Simulation summary

Compound & Symmetry & Method & Energy of mixing from K2PtTe2 and K2PtSe2 in the Immm structure [meV/atom] \\
\hline
monoclinic K$_{4}$Pt$_{2}$Te$_{3}$Se & Cm, monoclinic & HSE06 & 10.33 \\